Computed values

DFT-PBE run on ordered Sc₀.₈₇₅In₀.₁₂₅N in P2/m, #10, -3.6% [001] uniaxial strain finished: lattice parameter a = 5.606 Å, cell length b = 3.236 Å, c-axis length = 10.26 Å, density ρ = 4.899 g/cm^3, average nearest-neighbor distance ⟨dNN⟩ = 2.232 Å, smallest first-neighbour distance of nitrogen = 2.209 Å